First-principles data

Sc₂InAlN₄ (110) surface in P4/mmm, No. 123, 8.9 Å film; HSE; specific surface energy 0.95 J/m2
Sr₂PtZn (100) surface in P2₁/m, No. 11, 17.3 Å film; N12 (remark: doubtful: it includes the strain energy of another functional's geometry); specific surface energy 0.51 J/m2
CuGeSiP3 in Cm, (010) surface, 5.6 Å film; HSE (remark: doubtful: it includes the strain energy of another functional's geometry); specific surface energy 0.89 J/m2
HfMnIr₂ (110) surface in Fm3̄m, No. 225, 8.9 Å film; r2SCAN+rVV10; specific surface energy 2.56 J/m2